First-principles data

Si–N bond cleavage by aqueous OH⁻ in the silicon nitride cluster model Si(NH2)2F-N(SiH3)2, with 3 extra explicit water molecules and 1 M etchant, via an associative route
functional: ωB97M-V/SMD//B3LYP-D4
remark: this method missed its lab check
Eel(reactant complex) − Eel(separated reactants): -35.6 kJ/mol
TS1 electronic energy relative to infinitely separated reactants (Si-O bond forming, H transferring): -26.1 kJ/mol
relative electronic energy of the adduct intermediate (separated reactants set to zero): -101.6 kJ/mol
electronic energy of the second transition state (Si–N bond breaking) with respect to the isolated reactants: -42.3 kJ/mol
product complex (PC) electronic energy relative to infinitely separated reactants: -99.5 kJ/mol

the aqueous cleavage of the Si-N bond of Si(NHSiH3)(NH2)2-NHSiH3 (a cluster model of silicon nitride) by water (helped by H3PO4), 3 further explicit waters, etchant at 1 mol/L, associative path
functional: ωB97M-V/SMD//B3LYP-D4
remark: this method missed its lab check
Eel(reactant complex) − Eel(separated reactants): -78.7 kJ/mol
electronic energy change from the separated reactants to the first transition state (forming the Si-O bond): -57.8 kJ/mol
Eel(INT1, adduct) − Eel(separated reactants): -83.2 kJ/mol
Eel(TS2, H transfer) − Eel(separated reactants): -67.3 kJ/mol
ΔE_elec of INT2 (adduct) vs. separated reactants: -75.8 kJ/mol
relative electronic energy of TS3 (transfer of 2 H, separated reactants = 0): -70.9 kJ/mol

Si–N bond cleavage by aqueous OH⁻ in the silicon nitride cluster model Si(NH2)3-NHSiH3, with 3 extra explicit water molecules and 1 M etchant, via an associative route
functional: ωB97M-V/SMD//B3LYP-D4
remark: this method missed its lab check
Eel(reactant complex) − Eel(separated reactants): -40.0 kJ/mol
electronic energy change from the separated reactants to the first transition state (forming the Si-O bond): -4.8 kJ/mol
Eel(INT1, adduct) − Eel(separated reactants): -45.9 kJ/mol
Eel(TS2, H transfer) − Eel(separated reactants): -11.0 kJ/mol
ΔE_elec of INT2 (adduct) vs. separated reactants: -19.7 kJ/mol
relative electronic energy of TS3 (Si-N scission, separated reactants set to zero): -7.5 kJ/mol

aqueous cleavage of the Si-O bond of Si(CH3)3-OSiH3 (a cluster model of a low-k organosilicate) by water (helped by NH4⁺), adduct-free direct pathway, 1 M etchant, 3 added explicit waters
functional: ωB97M-V/SMD//B3LYP-D4
remark: this method missed its lab check
Eel(reactant complex) − Eel(separated reactants): -31.5 kJ/mol
electronic energy of the transition state relative to the separated reactants (Si-O forms, Si-O breaks and H transfer): 66.5 kJ/mol
product complex (PC) electronic energy relative to infinitely separated reactants: -20.9 kJ/mol

Al–O bond cleavage by HBr in the aluminum silicate cluster model Al(OH)2(H2O)-OSi(OH)3 in aqueous solution, extra explicit H2O: 3, etchant: 1 mol/L, preassociated, pathway: metal binds incoming ligand first
functional: ωB97M-V/SMD//B3LYP-D4
remark: this method missed its lab check; includes the metal's uptake of water; the metal may hold too few waters; forms with a further bridge, which can be much lower, were left out
Eel(reactant complex) − Eel(separated reactants): -112.7 kJ/mol
ΔE_elec of TS1 (Al–Br formation, 3 H transfers) vs. separated reactants: -46.5 kJ/mol
ΔEel of the intermediate vs. separated reactants (scissile bond intact, new non-aqua ligand on the metal): -58.2 kJ/mol
electronic energy of the second transition state (Al–O bond breaking) with respect to the isolated reactants: -48.1 kJ/mol
product complex (PC) electronic energy relative to infinitely separated reactants: -60.6 kJ/mol

aqueous cleavage of the Hf-O bond of Hf(OH)3-OAl(OH)2(H2O) (a cluster model of doped or mixed HfO2) by H3PO4, 3 additional explicit waters, etchant concentration 1 mol/L, via initial coordination of the entering group to the metal
functional: ωB97M-V/SMD//B3LYP-D4
remark: this method missed its lab check; includes the metal's uptake of water; the metal may hold too few waters; forms with a further bridge, which can be much lower, were left out
Eel(reactant complex) − Eel(separated reactants): -132.1 kJ/mol
electronic energy of intermediate I1 (bond retained, non-aqua ligand newly attached to the metal) measured from the separated-reactant limit: -157.3 kJ/mol
Eel(TS2, H transfer) − Eel(separated reactants): -139.2 kJ/mol
electronic energy of IM2 (uncleaved, with a new non-water group attached to the metal) relative to the sum of the isolated reactant energies: -205.6 kJ/mol
relative electronic energy of TS3 (Hf-O scission, separated reactants set to zero): -131.4 kJ/mol
product complex (PC) electronic energy relative to infinitely separated reactants: -145.1 kJ/mol

the aqueous oxidation of the Si-Si bond of Si(AsH2)(SiH3)(OH)-SiH3 (a cluster model of silicon with arsenic) by H2O2, 3 further explicit waters, etchant at 1 mol/L, multistep oxidation
functional: ωB97M-V/SMD//B3LYP-D4
remark: this method missed its lab check
Eel(reactant complex) − Eel(separated reactants): -37.6 kJ/mol
TS1 electronic energy relative to infinitely separated reactants (Si-O bond forming, H transferring): 18.4 kJ/mol
relative electronic energy of the adduct intermediate (separated reactants set to zero): 15.3 kJ/mol
electronic energy of the second transition state relative to the separated reactants (Si-O forms, Si-Si breaks, O-O breaks and H transfer): 50.0 kJ/mol
product complex (PC) electronic energy relative to infinitely separated reactants: -569.2 kJ/mol

Ga-P bond breaking by acid hydrolysis (H3O⁺, aqueous) in the Ga(OH)2(H2O)-PH2 cluster model of GaP, 6 additional explicit water molecules, 1 M etchant, hydrolysis
functional: ωB97M-V/SMD//B3LYP-D4
remark: this method missed its lab check; includes the metal's uptake of water; the metal may hold too few waters
Eel(reactant complex) − Eel(separated reactants): -102.1 kJ/mol
electronic energy of the first transition state relative to the separated reactants (2 H transfers): -19.9 kJ/mol
electronic energy of the intermediate relative to the separated reactants (with the bond whole and no new group other than water on the metal): -83.5 kJ/mol
electronic energy of the second transition state (Ga–P bond breaking) with respect to the isolated reactants: -84.8 kJ/mol
product complex (PC) electronic energy relative to infinitely separated reactants: -81.7 kJ/mol

aqueous cleavage of the Si-N bond of SiH(NH2)2-NHSiH3 (a cluster model of hydrogen-rich nitride or polysilazane) by F⁻, with 3 extra explicit water molecules and 1 M etchant, via an associative route
functional: ωB97M-V/SMD//B3LYP-D4
remark: this method missed its lab check
Eel(reactant complex) − Eel(separated reactants): -44.5 kJ/mol
electronic energy change from the separated reactants to the first transition state (forming the Si-F bond): -16.9 kJ/mol
Eel(INT1, adduct) − Eel(separated reactants): -47.3 kJ/mol
Eel(TS2, H transfer) − Eel(separated reactants): -1.5 kJ/mol
ΔE_elec of INT2 (adduct) vs. separated reactants: -12.7 kJ/mol
relative electronic energy of TS3 (Si-N scission, separated reactants set to zero): 7.4 kJ/mol

aqueous cleavage of the Si-O bond of Si(OH)3-OCH3 (a cluster model of deposited SiO2) by F⁻, with 3 extra explicit water molecules and 1 M etchant, via an associative route
functional: ωB97M-V/SMD//B3LYP-D4
remark: this method missed its lab check
Eel(reactant complex) − Eel(separated reactants): -62.4 kJ/mol
electronic energy change from the separated reactants to the first transition state (forming the Si-F bond): -33.4 kJ/mol
relative electronic energy of the adduct intermediate (separated reactants set to zero): -58.5 kJ/mol
electronic energy of transition state 2, where the silicon–oxygen bond breaks and 2 hydrogen transfers occur, relative to infinitely separated reactants: -3.4 kJ/mol
product complex (PC) electronic energy relative to infinitely separated reactants: -53.2 kJ/mol

the aqueous cleavage of the Si-O bond of Si-OH at a corner of the cage Si4O6, whose other corners bear H (a cluster model of SiO2) by H3PO4, 3 further explicit waters, etchant at 1 mol/L, associative path
functional: ωB97M-V/SMD//B3LYP-D4
remark: this method missed its lab check
Eel(reactant complex) − Eel(separated reactants): -46.7 kJ/mol
electronic energy change from the separated reactants to the first transition state (forming the Si-O bond): -32.0 kJ/mol
Eel(INT1, adduct) − Eel(separated reactants): -29.5 kJ/mol
Eel(TS2, H transfer) − Eel(separated reactants): -23.9 kJ/mol
ΔE_elec of INT2 (adduct) vs. separated reactants: -30.5 kJ/mol
relative electronic energy of TS3 (Si-O scission, separated reactants set to zero): -19.0 kJ/mol

Si-N bond breaking by acid hydrolysis (H3O⁺, aqueous) in the Si(CH3)(NH2)2-NHSiH3 cluster model of SiCN, with 3 extra explicit water molecules and 1 M etchant, via an associative route
functional: ωB97M-V/SMD//B3LYP-D4
remark: this method missed its lab check
Eel(reactant complex) − Eel(separated reactants): -95.4 kJ/mol
electronic energy change from the separated reactants to the first transition state (forming the Si-O bond): -87.2 kJ/mol
Eel(INT1, adduct) − Eel(separated reactants): -98.9 kJ/mol
Eel(TS2, H transfer) − Eel(separated reactants): -81.5 kJ/mol
ΔE_elec of INT2 (adduct) vs. separated reactants: -81.5 kJ/mol
relative electronic energy of TS3 (H transfer, separated reactants set to zero): -77.6 kJ/mol

aqueous cleavage of the Si-H bond of Si(OSiH3)(SiH3)2-H (a cluster model of silicon's native oxide) by water, neat H₂O, associative path, 3 added explicit H₂O
functional: ωB97M-V/SMD//B3LYP-D4
remark: this method missed its lab check
Eel(reactant complex) − Eel(separated reactants): -21.5 kJ/mol
ΔE_elec of TS1 (Si–O formation, 2 H transfers) vs. separated reactants: 39.9 kJ/mol
relative electronic energy of the adduct intermediate (separated reactants set to zero): 38.2 kJ/mol
second-transition-state electronic energy ΔE measured from the isolated reactants (Si–H bond scission accompanied by H transfer): 54.4 kJ/mol
product complex (PC) electronic energy relative to infinitely separated reactants: -82.0 kJ/mol

aqueous oxidation of the Si-Si bond of SiF2-Si on an edge of a ten-atom cage cut from silicon and capped with H, as on a (100) face (a cluster model of silicon) by peracetic acid, with 3 extra water molecules treated explicitly, 1 mol L⁻¹ etchant, oxidation via a multistep mechanism
functional: ωB97M-V/SMD//B3LYP-D4
remark: this method missed its lab check
Eel(reactant complex) − Eel(separated reactants): -36.2 kJ/mol
TS1 electronic energy relative to infinitely separated reactants (Si-O bond forming, H transferring): -21.7 kJ/mol
relative electronic energy of the adduct intermediate (separated reactants set to zero): -36.6 kJ/mol
electronic energy of the second transition state relative to the separated reactants (Si-O forms, Si-Si breaks, O-O breaks and H transfer): -9.0 kJ/mol
product complex (PC) electronic energy relative to infinitely separated reactants: -565.6 kJ/mol

peracetic acid oxidation of the Ge–Ge bond of the Ge model cluster GeH(GeH3)(OH)–GeH3 in water, with 3 extra water molecules treated explicitly, 1 mol L⁻¹ etchant, oxidation via a multistep mechanism
functional: ωB97M-V/SMD//B3LYP-D4
remark: this method missed its lab check
Eel(reactant complex) − Eel(separated reactants): -42.0 kJ/mol
ΔE_elec of TS1 (Ge–O formation, 2 H transfers) vs. separated reactants: 22.0 kJ/mol
Eel(INT1, adduct) − Eel(separated reactants): 20.9 kJ/mol
Eel(TS2, 2 H transfers) − Eel(separated reactants): 21.6 kJ/mol
ΔE_elec of INT2 (adduct) vs. separated reactants: -37.3 kJ/mol
product complex (PC) electronic energy relative to infinitely separated reactants: -424.1 kJ/mol

the aqueous cleavage of the Si-N bond of Si(CH3)(NH2)2-NHSiH3 (a cluster model of SiCN) by water (helped by H3PO4), 3 further explicit waters, etchant at 1 mol/L, associative path
functional: ωB97M-V/SMD//B3LYP-D4
remark: this method missed its lab check
Eel(reactant complex) − Eel(separated reactants): -83.2 kJ/mol
electronic energy change from the separated reactants to the first transition state (forming the Si-O bond): -55.8 kJ/mol
Eel(INT1, adduct) − Eel(separated reactants): -90.6 kJ/mol
Eel(TS2, 2 H transfers) − Eel(separated reactants): -68.7 kJ/mol
ΔE_elec of INT2 (adduct) vs. separated reactants: -134.1 kJ/mol
relative electronic energy of TS3 (H transfer, separated reactants set to zero): -94.7 kJ/mol